DFT results

Task: estimate the HSE06-D3(BJ)//r²SCAN+rVV10 result for the reaction Si3H8(g) → SiH(SiH3)2* + H* (dissociative adsorption) at two neighbouring rebonded atoms at a step's foot (bare Si and bare Si) on clean Si(001)-2x1, rebonded SB-stepped (lateral cell area of 4.73 nm²) (remark: not checked against measurements; other bonds change too; the steps were kept buckled, though a level form with spins is lower in some methods).
Answer: ΔE_ads before reaction (negative if bound) -1.17 eV

Task: estimate the RPBE//r²SCAN+rVV10 result for the etch step (*O)3SiH + H2O(g) → (*O)3Si(OH) + H2(g) (H2O replacing H) on α-cristobalite SiO2(101) with 4.9 Si-H per nm² (1.63 nm² slab model) (remark: not checked against measurements).
Answer: energy of adsorption before reaction (negative = favourable) 0.07 eV, overall reaction energy (isolated reactants to isolated products) -0.78 eV, reaction energy from separated reactants to adsorbed products -0.74 eV and energy required to desorb the volatile reaction product -0.04 eV